Computed values

With GGA-PBEsol, we obtain for Si incorporated on the Bi sublattice (9-fold site) in Bi4Ba10O3 (I4/mmm, #139) (1 out of 8) a density of electronic states g(E) within roughly 0.4 eV on either side of the Fermi level of 0.427 states/eV per atom.
With DFT-LDA, we obtain for a slab model of the (100) surface of SnTe5 (thickness ≈ 11 Å) a computed bandgap energy of 0.00 eV.
Calculations on the (100) facet of CsAsF4 (C2, #5) (15.2 Å thick) with GGA-PBEsol yield a conduction band minimum below the vacuum level of 2.21 eV.
Calculations on the (101) facet of GaPt3 (I4/mcm, #140) (4.5 Å thick) with rev-vdW-DF2 (remark: doubtful: the cells may differ in a second way, such as a distortion that only some of them made, so their differences needn't come from the stated change) yield an electron work function of 5.52 eV.
With rVV10, we obtain for PtSnS2Se2 (Cm, #8) a wavenumber of the lowest-lying optical phonon at the Brillouin zone centre (negative if imaginary) of 80.83 1/cm.
With r2SCAN meta-GGA, we obtain for the (0001) facet of DyOF (R-3m, #166) (6.3 Å thick) a largest local spin magnetic moment μ_spin of 4.835 μ_B.
Calculations on ordered In0.8Ga0.2P (I-4m2, #119) with r2SCAN+D3(BJ) yield an E_f of -0.38 eV/atom.
With HSE06 hybrid DFT, we obtain for C incorporated on the N sublattice (site 4 of 4) in ScYN2 (Cmmm, #65) (1 out of 24) (remark: doubtful: it includes the strain energy of another functional's geometry) a substitutional energy of 4.56 eV.
With r2SCAN meta-GGA, we obtain for the (11-20) facet of InSc2Se (R-3m, #166) (3.6 Å thick) an electron work function of 3.58 eV.
Calculations on HgCdMg2Te4 (P3m1, #156) with HSE06 hybrid DFT yield a computed direct band gap of 1.319 eV and a directional harmonic mean hole mass ⟨1/mh*⟩⁻¹ of 0.260 m_e.
With r2SCAN meta-GGA, we obtain for the (10-10) facet of MgZn2-type Tc2Sc (4.5 Å thick) a specific surface energy of 2.40 J m-2.
With PET-OMat-S (machine-learned potential), we obtain for the (010) surface of MgCdHgS3 (Imm2) (4.1 Å film) a specific surface energy of 0.28 J m-2.
With r2SCAN meta-GGA, we obtain for NiPd3S4 (P42/m, #84) an E_f of -0.50 eV/atom.
With AM05, we obtain for the (010) facet of RbC (Pnma, #62) (9.4 Å thick) (remark: doubtful: it includes the strain energy of another functional's geometry) a specific surface energy of 0.26 J m-2.
Calculations on a neutral Te vacancy defect in a sheet of SnTeS4 (36 atoms/cell) with HISS+SOC yield a valence band maximum below the vacuum level of 6.73 eV.
With rVV10, we obtain for AgBrCl (P21/m, #11) an E_f of -0.52 eV/atom.
Calculations on a neutral Na vacancy defect in rhombohedral NaN3 (32 atoms/cell) with BEEF-vdW yield a total spin moment per cell of 0.995 μ_B and a largest local spin magnetic moment μ_spin of 0.064 μ_B.
With GGA-PBEsol, we obtain for ordered Nb3Al0.5Ga0.5 (Pm-3, #200) a density of electronic states g(E) within roughly 0.4 eV on either side of the Fermi level of 1.254 states/eV per atom and an enthalpy of mixing ΔH_mix from the Pm-3n end members Nb3Al and Nb3Ga of -3.381 meV atom⁻¹.
With r2SCAN meta-GGA, we obtain for ZrHf3N3 (R3m, #160) an E_f of -1.64 eV/atom.
With GGA-PBEsol, we obtain for a neutral Sr vacancy in Sr2Cu4GeAs3 (P-4m2) (30-atom cell, from the pure elements) an E_form of 3.66 eV.
Calculations on a neutral Mo vacancy in W2MoS5Te (P3m1) (36-atom cell) with rVV10 (remark: doubtful: the moment doesn't fit the electron count, so bands are partly filled on this k-mesh) yield a total spin moment per cell of 2.5 μ_B and a largest local spin magnetic moment μ_spin of 0.228 μ_B.
With r2SCAN meta-GGA, we obtain for a neutral Sn-on-Ni antisite (site 3 of 4) in La3Ni8Sn (Cm) (36-atom cell) an average outward breathing displacement of the defect's nearest neighbours of 0.099 Å and a maximum displacement of a host atom from its unrelaxed position of 0.224 Å.
Calculations on InAgSeSO8 (Cm, #8) with PBEsol+D3 (remark: doubtful) yield a directional harmonic mean hole mass ⟨1/mh*⟩⁻¹ of 3.795 m_e.
With r2SCAN meta-GGA, we obtain for As substituting for N in SrNbNO2 (Ima2) (1 in 6) a unit cell dimension a of 7.947 Å, a lattice constant b of 5.963 Å, a unit cell dimension c of 6.064 Å, a mean distance between the dopant and the closest atom of 2.344 Å and a relative change in mean atomic volume of 6.659 %.